NiCu2Al2, (0001)-oriented slab, approximately 10 Å thick, indexed in the ordered unit cell, with In on the outermost Al sites; r²SCAN; theoretical energy gap 0.0 eV
La4Pd2Ag5 [P2/m, #10]; r²SCAN; theoretical energy gap 0.0 eV
RaPbTeO6 [P312, #149]; HSE12s; theoretical energy gap 3.5 eV
(11-20) LaIrAl2 surface [R3m, #160], 8.7 Å thin film; vdW-DF3-opt2; theoretical energy gap 0.0 eV
TiIrSi [Pnma, #62]; HSE; theoretical energy gap 0.0 eV
arsenopyrite-type FeAsSe; PBEsol+DMFT; theoretical energy gap 0.5 eV [observed: band gap 0.6 eV (arsenopyrite type, ceramic, thermal gap, from resistivity at 600-900 K, resistivity vs temperature)]
NaSnBr3 [Cmc21, #36], two-dimensional structure, layer count 1; rVV10; theoretical energy gap 2.3 eV
Au2GaSb [I-42d, #122]; HISS; theoretical energy gap 0.0 eV
MgTi4InN2 [P-6m2, #187]; HISS; theoretical energy gap 0.0 eV
Sc2ZnAl2 [P4/mbm], (100) surface, 13.1 Å film; DFT-LDA; theoretical energy gap 0.0 eV
(010) FrLi2As surface [Pmmn, #59], 7.0 Å thin film; HSE; theoretical energy gap 1.1 eV
(10-10) CdSn3Se4 surface [R-3m, #166], 4.8 Å thin film; GGA-PBEsol; theoretical energy gap 0.5 eV
(11-20) ordered Ag3In0.5Al0.5 surface [R-3, #148], 11.5 Å thin film; HSEsol; theoretical energy gap 0.0 eV
(10-10) Ti3Ir2NiGa3 surface [P-62m, #189], 12.3 Å thin film; HSE; theoretical energy gap 0.0 eV
(010) Na4GaI5 surface [C2/m, #12], 9.1 Å thin film; HSE; theoretical energy gap 3.8 eV
Ag2TeI6 [P-31m, #162], two-dimensional structure, number of layers: 4; r²SCAN+D3(BJ); theoretical energy gap 1.3 eV
(100) ScCo2BSi surface [I4mm, #107], 7.2 Å thin film; GGA-PBEsol; theoretical energy gap 0.0 eV
(100) TlInF3 surface [I4/mmm, #139], 6.5 Å thin film; HSE; theoretical energy gap 2.9 eV
InGa4Sb5 [Imm2]; HSE; theoretical energy gap 0.5 eV
La2IrRu2Ni [C2/m, #12]; r²SCAN; theoretical energy gap 0.0 eV
(10-11) Ca2SF2 surface [P-3m1, #164], 9.0 Å thin film; SG4; theoretical energy gap 1.1 eV
SnGe5 [Cmc21, #36]; HISS; theoretical energy gap 0.6 eV
HfPdGa2 [Pnma], (100) surface, 6.5 Å film; r²SCAN; theoretical energy gap 0.0 eV
Cu3PS4 [P-43m, #215]; GGA-PBEsol; theoretical energy gap 0.0 eV